{"compound": "Y4AsP2Sb", "space_group": "Cmmm", "method": "vdW-DF-C09", "remark": "doubtful: it includes the strain energy of another functional's geometry", "energy of mixing from Y4As3Sb and Y4P3Sb in the Cmmm structure [meV/atom]": 17.32}